| Compound | Case | Theory | Remark | ΔE_rxn per molecule (vs uncoated surface + gas, negative if favourable) [eV] |
|---|---|---|---|---|
| clean h-La2O3(0001) surface | ordered monolayer of the sulfonic acid C8H18O3S (R-SO3H → RSO3* + H*, R = octyl, H* on a surface anion), coverage 3.74 molecules nm⁻², 2 per surface cell | optB88-vdW on rev-vdW-DF2 geometries | not checked against measurements; includes a rearrangement of the surface | -3.55 |